First-principles data

## O vacancy in amorphous In–Ga–Zn–O with a cation ratio In:Ga:Zn of 5:1:3, mean over samples, Fermi level at the conduction band minimum, against ½O2
HISS results
remark: a learned potential made the glass; not checked against measurements
E_f + E_m (lowest formation energy, long-range migration barrier), q = +2: 3.90 eV

## rock-salt MgO with 1 Be for Mg in 16 formula units, stress-free, space group R3m, pseudocubic axes a ≤ b ≤ c
DFT (LDA) results
remark: the same calculation in PBEsol on the r2SCAN+rVV10 structure missed its lab check
clamped-ion permittivity ε_∞,a: 3.13
ε_∞ (E ∥ b): 3.13
c-axis electronic dielectric constant: 3.13

## gas-phase dissociation GaH2(NHMe) → GaH(NHMe) + H
B2GP-PLYP-D3(BJ)//ωB97X-D3(BJ) results
remark: not checked against measurements
bond dissociation energy D_0: 3.41 eV

## magnesium-doped wurtzite ZnO (33.3% of cation sites), stress-free, one quasi-random Zn32Mg16O48 cell
r²SCAN+rVV10 results
remark: not checked against measurements
basal-plane static dielectric constant at fixed strain: 7.26
static dielectric constant along c at fixed strain: 8.22

## vacant Si site near the SiO2/Si(001) interface (structural model 3), 0.6 Å into the Si from interface 2, at a site bonded to 2 O + 2 Si
hybrid DFT (HSE06) results
remark: one site in one model; one charge is only metastable; includes a wider rearrangement of the stack; not converged with the cell's size; this method missed its lab check
thermodynamic transition level ε(0/-1) relative to the valence band maximum of amorphous SiO2: 5.98 eV
E_C − E_t (0/-1, a-SiO2): 1.49 eV
defect level (0/-2) above E_V of silicon: 1.44 eV
depth of the (0/-2) transition level below the Si conduction band edge: -0.32 eV
thermodynamic transition level ε(0/-2) relative to the valence band maximum of amorphous SiO2: 5.59 eV
E_C − E_t (0/-2, a-SiO2): 1.88 eV

## amorphous Ir65Al35, melt-quenched
DFT-PBEsol results
remark: a learned potential made the glass
DOS at E_F: 0.65 states/(eV atom)

## diamond cubic Si (Fd-3m), In on Si's site next to interstitial Si, charge 0, spin 1/2, about Cs symmetry, nucleus: Si with 4 Si at 2.35 to 2.40 Å, 2.73 Å from the atom with the most spin
hybrid DFT (HSE06) results
remark: probably depends on the cell's size; rough, as it's sensitive to the k-mesh; the isotropic part lacks core polarization
²⁹Si principal hyperfine coupling constant (smallest in magnitude): -3.06 MHz
²⁹Si A-tensor principal component of second-largest magnitude: -4.65 MHz
largest-magnitude principal component of A(²⁹Si): -5.67 MHz

## beta-Si3N4, Al dopant on a Si site (Al_Si), charge -1, no free-carrier scattering, 1e20 defects/cm³
r²SCAN + T-matrix and Boltzmann transport results
remark: this method missed its lab check on dopants that give free carriers; the defect's scattering is probably a little low; this method makes the pure crystal's conductivity far too high
phonon thermal conductivity normal to the c-axis at 300 K: 119 W m-1 K-1
κ_ph(300 K) along c: 254 W m-1 K-1

## the reaction Cu(hfac)2* → Cu(CF3C(O)CC(CF3)O)(hfac)* + H* on Cu(111), hfac: hexafluoroacetylacetonate
optB88-vdW//rev-vdW-DF2 results
remark: this method puts whole depositions too far uphill
energy change of the surface reaction, each species adsorbed on its own: 0.46 eV

## a-HfO2 with a surface OH coverage of 6.7 per nm², reaction BuSH → SBu* + H* (by S-H scission; BuSH = butanethiol), 1.19 nm² cell
optB88-vdW//r²SCAN+rVV10 results
remark: not checked against measurements; one patch of a glass that a learned potential made; the product is barely a minimum
final-state energy with products adsorbed, relative to reactants at infinite separation: -0.84 eV

## elementary step AlHCl2* → AlCl2* + H* at the Al/Ni-terminated (110) surface of NiAl
optB88-vdW//rev-vdW-DF2 results
remark: this method puts whole depositions too far uphill
energy change of the surface reaction, each species adsorbed on its own: -0.09 eV

## substitutional nitrogen impurity (N_O) in amorphous In-Ga-Zn-O of composition In:Ga:Zn = 3:2:1, at an O site originally bonded to Ga at 1.88 Å, Zn at 2.15 Å, In at 2.17 Å, Ga at 2.25 Å
DFT (r2SCAN) results
remark: a learned potential made the glass; not checked against measurements, and a related check on crystals missed; one site in one model
incorporation energy of ½N2 into the O vacancy (initial charge 0, final charge -1, Fermi energy at the CBM, negative if exothermic): 0.35 eV
incorporation energy of ½N2 into the O vacancy (initial charge +2, final charge -1, Fermi energy at the CBM, negative if exothermic): 0.18 eV